DFT results

Nb<sub>6</sub>TeS [Pm-3, #200] (1 + 1 superlattice) was studied in OFR2, where its density of states within about 0.4 eV of the Fermi level equals 0.564 states/eV per atom.
TiWCoAg [Pm, #6] was studied in HSE06, where its density of states within about 0.4 eV of the Fermi level equals 0.426 states/eV per atom.